Simulation summary

MgPd6HgB [F-43m]
functional: a learned potential, quasi-harmonic to first order, on a structure that the potential relaxed and DFT didn't
orientationally averaged coefficient of linear thermal expansion α at 300 K from a machine-learned interatomic potential: 11.0 ×10⁻⁶ K⁻¹
mean αL (ML potential, 300–1000 K): 11.6 ×10⁻⁶ K⁻¹
average Grüneisen parameter at 300 K from a machine-learning potential: 2.06
thermal pressure coefficient αK_T at 300 K (MLIP): 5.38 MPa/K
a-axis CTE at 300 K (MLIP): 11.0 ×10⁻⁶ K⁻¹
linear thermal expansion coefficient along the b axis at 300 K from a machine-learned potential: 11.0 ×10⁻⁶ K⁻¹

cubic AlRb2CsF6 [F-43m, cubic]
functional: r²SCAN
total magnetic moment per atom: 0.00 μB per atom